Within OFR2, RbTe3 [C2/m, No. 12] (remark: doubtful: it includes the strain energy of another functional's geometry) is found to have a ΔE_f of -0.43 eV atom⁻¹.
Within r2SCAN, Ni2Ru3 [R-3m, No. 166] is found to have a ΔE_f of 0.16 eV atom⁻¹.
Within r2SCAN, Li9NS3 [Pm-3m] is found to have a ΔE_f of -1.22 eV atom⁻¹.
Within rev-vdW-DF2, Sn2InAu8 [C2/m, No. 12] (remark: doubtful: it includes the strain energy of another functional's geometry) is found to have a ΔE_f of -0.06 eV atom⁻¹.
ordered In0.625Ga0.375As [C2/m, No. 12] was studied in LDA (remark: doubtful: it includes the strain energy of another functional's geometry), where its ΔE_f equals -0.07 eV atom⁻¹.
Fe3Co4Pd3 [P3m1] was studied in r2SCAN, where its ΔE_f equals 0.07 eV atom⁻¹.
Within RPA@r2SCAN, CoAsO4 [C2/m] is found to have a ΔE_f of -1.25 eV atom⁻¹.
Within r2SCAN+D3(BJ), C16H8F2N2Te2 [P21/c, No. 14] is found to have a ΔE_f of -0.09 eV atom⁻¹.